When a surface Ir atom (bonded to 9 Ir, and to F of the adsorbate; 1.2 Å below the adsorbate-free surface's top heavy atom; one of 3 alike) beside reacted NF3 (split into NO (with O from the slab, with no bond to the surface) and 3 × F (on Ir)) on Ir(111), with a quarter layer of O in fcc hollows (2×2) (coverage 0.98 per nm²) is calculated with PBEsol ΔSCF on r2SCAN+rVV10 geometries (remark: its lab check passed, but had no case like this; other products may be lower), the Ir 4f7/2 XPS peak position on a Fermi-referenced binding-energy scale calibrated with one measured line is 60.86 eV and the Ir 4f7/2 binding energy shift relative to the substrate peak is 0.05 eV.